Calculated properties

According to rev-vdW-DF2, MoO<sub>2</sub>I<sub>2</sub>* dissociation to MoOI<sub>2</sub>* + O* on O/Mo(321) with an initial coverage of 10.8 O atoms/nm² (1.11 nm² cell) (remark: the barrier may be far too high, as the path may not begin at the reactant's lowest pose; the saddle has no imaginary mode on a rigid slab; the layer rearranges into a higher form than its reference, and a lower one may exist) has a length of the breaking Mo-O bond in the transition state of 2.43 Å, a q<sub>ads</sub>(TS), net Bader charge of -1.54 e and a zero-point energy contribution to the forward activation barrier of -0.03 eV. According to rev-vdW-DF2, the reaction of adsorbed MoO(OH)Cl<sub>2</sub> with adsorbed hydrogen to form adsorbed MoOCl<sub>2</sub> and adsorbed H<sub>2</sub>O on Mo/Si-terminated tetragonal MoSi<sub>2</sub>(110) (remark: the saddle is only one stage's, and another may be higher; DFT didn't follow the whole path) has a length of the breaking Mo-O bond in the transition state of 2.27 Å, a TS O···H distance (bond formation) of 1.34 Å, an absolute value of the transition-state imaginary frequency, frozen slab of 1295 cm⁻¹, a q<sub>ads</sub>(TS), net Bader charge of -1.14 e and a zero-point energy contribution to the forward activation barrier of -0.01 eV.